Calculated properties

Task: estimate the r2SCAN result for NaInOSe (space group Pmc21).
Answer: atomic volume 23.1 Å³ per atom

Task: estimate the r2SCAN result for CaRh6In5 (space group #65).
Answer: perceptual lightness L* 77, a* value 0.00, yellowness (b*) 4 and C*_ab 4